Simulation summary

P_Ti in a-Ti₃₅Al₁₅N₅₀, mean over sites by r2SCAN (remark: not checked against measurements; a learned potential made the glass; some hops don't start from their lowest state; sites were chosen for an easy hop of the host's atom) -> barrier to hop into a neighbouring Ti vacancy 1.04 eV
Sb_Ti in a-Ti₄₇N₃₃O₂₀, mean over sites by r2SCAN (remark: not checked against measurements; a learned potential made the glass; some hops don't start from their lowest state; sites were chosen for an easy hop of the host's atom) -> barrier to hop into a neighbouring Ti vacancy 0.33 eV